With r²SCAN+U shifted to the HSE06 gap, we obtain for double perovskite Ca2FeO6Re an index of refraction along b at a wavelength of 589 nm of 0.92, a refractive index at 589 nm for light polarized at 7° to a of 0.94 and an index of refraction at 589 nm almost perpendicular to the ab-plane of 1.34.
With r²SCAN shifted to the HSE06 gap, we obtain for orthorhombic Cu3Ho2RbS5 (Cmcm) a refractive index along the a axis at 589 nm of 2.74, an index of refraction along b at a wavelength of 589 nm of 2.75 and an index of refraction along c at a wavelength of 589 nm of 2.87.
With r²SCAN+rVV10 shifted to the HSE06 gap, we obtain for C20H30Se (C2) a refractive index at 589 nm at 26° to the c axis of 1.66, a refractive index at 589 nm for light polarized at 45° to a of 1.69 and an index of refraction along b at a wavelength of 589 nm of 1.81.
Calculations on monoclinic C10H4O9Sr2 (C2/c) with r²SCAN+rVV10 shifted to the HSE06 gap yield an index of refraction at 589 nm almost perpendicular to the ab-plane of 1.64, a refractive index at 589 nm for light polarized at 6° to a of 1.92 and an index of refraction along b at a wavelength of 589 nm of 1.94.
With r²SCAN shifted to the HSE06 gap, we obtain for orthorhombic Na3NbS4 (Fdd2) a refractive index along the a axis at 589 nm of 2.34, an index of refraction along b at a wavelength of 589 nm of 2.32 and an index of refraction along c at a wavelength of 589 nm of 2.36.
With r²SCAN+rVV10 shifted to the HSE06 gap, we obtain for CaAu2GeS4 (I222) a refractive index along the a axis at 589 nm of 2.79, an index of refraction along b at a wavelength of 589 nm of 2.70 and an index of refraction along c at a wavelength of 589 nm of 2.68.
With r²SCAN shifted to the HSE06 gap+SOC, we obtain for AuNpO2(TeO3)2 (C2/m) an index of refraction along b at a wavelength of 589 nm of 2.05, a refractive index at 589 nm for light polarized at 24° to a of 2.08 and a refractive index at 589 nm at 45° to the c axis of 2.18.
With r²SCAN shifted to the HSE06 gap, we obtain for tetragonal Be2O7SiY2 (P-42_1m) an ordinary index no at 589 nm (E ⊥ c) of 1.82 and an index of refraction along c at a wavelength of 589 nm of 1.79.
Calculations on rhombohedral Be2BiCl8Rb (R-3) with r²SCAN shifted to the HSE06 gap+SOC yield an ordinary index no at 589 nm (E ⊥ c) of 1.97 and an index of refraction along c at a wavelength of 589 nm of 2.00.
With r²SCAN shifted to the HSE06 gap+SOC, we obtain for orthorhombic Mg2PbRb4Sn (Amm2) a refractive index along the a axis at 589 nm of 3.26, an index of refraction along b at a wavelength of 589 nm of 2.08 and an index of refraction along c at a wavelength of 589 nm of 2.99.
Calculations on triclinic Li2O7P2V (P-1) with r²SCAN+U shifted to the HSE06 gap yield a refractive index for 589 nm light polarised at an angle of 30° to the b-axis of 1.64, a refractive index at 589 nm for light polarized at 16° to a of 1.65 and a refractive index at 589 nm at 55° to the c axis of 1.65.
With r²SCAN shifted to the HSE06 gap, we obtain for 4H-AlN an ordinary index no at 589 nm (E ⊥ c) of 2.03 and an index of refraction along c at a wavelength of 589 nm of 2.05. In the lab, AlN (hexagonal, P63mc) shows a refractive index of 2.13 (single crystal, at 589 nm, in the basal plane) and a refractive index of 2.2 (single crystal, at 589 nm, along c).
Calculations on hexagonal O9Rb2Si3U (P6_3/m) with r²SCAN+U shifted to the HSE06 gap yield an ordinary index no at 589 nm (E ⊥ c) of 1.63 and an index of refraction along c at a wavelength of 589 nm of 1.65.
Calculations on monoclinic CCs2O3 (P2_1/c) with r²SCAN shifted to the HSE06 gap yield a refractive index at 589 nm at 40° to the c axis of 1.59, an index of refraction along b at a wavelength of 589 nm of 1.64 and a refractive index at 589 nm for light polarized at 33° to a of 1.65.
Calculations on chrysene (C18H12) with r²SCAN+rVV10 shifted to the HSE06 gap yield an index of refraction at 589 nm almost perpendicular to the ab-plane of 1.72, an index of refraction along b at a wavelength of 589 nm of 2.07 and a refractive index at 589 nm for light polarized at 9° to a of 2.60.
Calculations on SiBr2Cl2 (C2/c) with r²SCAN+rVV10 shifted to the HSE06 gap yield a refractive index at 589 nm for light polarized at 20° to a of 1.72, an index of refraction along b at a wavelength of 589 nm of 1.75 and a refractive index at 589 nm at 47° to the c axis of 1.79.
Calculations on monoclinic BrCl2Cu2Rb (P2_1/m) with r²SCAN+rVV10 shifted to the HSE06 gap yield a refractive index at 589 nm at 38° to the c axis of 1.89, an index of refraction along b at a wavelength of 589 nm of 1.89 and a refractive index at 589 nm for light polarized at 18° to a of 1.91.
With r²SCAN shifted to the HSE06 gap, we obtain for orthorhombic ordered Ga0.25Al0.75N (Pmn2_1) a refractive index along the a axis at 589 nm of 2.08, an index of refraction along b at a wavelength of 589 nm of 2.08 and an index of refraction along c at a wavelength of 589 nm of 2.11.
Calculations on TlSrLaCuO5 (P4mm) with r²SCAN shifted to the HSE06 gap yield an ordinary index no at 589 nm (E ⊥ c) of 2.57 and an index of refraction along c at a wavelength of 589 nm of 2.72.
Calculations on monoclinic CsSSiTe2Tl (C2/m) with r²SCAN+rVV10 shifted to the HSE06 gap yield an index of refraction along b at a wavelength of 589 nm of 2.64, a refractive index at 589 nm at 9° to the c axis of 2.75 and a 589 nm index of refraction with vibration direction approximately normal to (100) of 2.80.
Calculations on monoclinic MnSeO4·H2O (C2/c) with r²SCAN+U shifted to the HSE06 gap yield a refractive index at 589 nm at 53° to the c axis of 1.68, an index of refraction along b at a wavelength of 589 nm of 1.72 and a refractive index at 589 nm for light polarized at 27° to a of 1.78.
With r²SCAN+rVV10 shifted to the HSE06 gap, we obtain for IrI3 (C2/m) an index of refraction at 589 nm almost perpendicular to the ab-plane of 2.81, a refractive index at 589 nm for light polarized at 4° to a of 3.10 and an index of refraction along b at a wavelength of 589 nm of 3.10.
Calculations on rhombohedral CaCl8Ga2Hg (R-3) with r²SCAN+rVV10 shifted to the HSE06 gap yield an ordinary index no at 589 nm (E ⊥ c) of 1.83 and an index of refraction along c at a wavelength of 589 nm of 1.86.
With r²SCAN+rVV10 shifted to the HSE06 gap, we obtain for Rb3LaPu2S6 (C2/m) an index of refraction at 589 nm almost perpendicular to the ab-plane of 2.05, a refractive index at 589 nm for light polarized at 5° to a of 2.27 and an index of refraction along b at a wavelength of 589 nm of 2.29.